DFT results

Compound, Case, Theory, Remark, "Lowest empty level of the top half of the slab, measured from vacuum [eV]"
rearranged amorphous SiO₂ surface with free OH at an adsorbed HF coverage of 5.5 nm⁻², 1.45 nm² cell, r2SCAN+rVV10, "a rebuilt layer, which a real surface needn't reach; one patch of a glass that a learned potential made", -2.40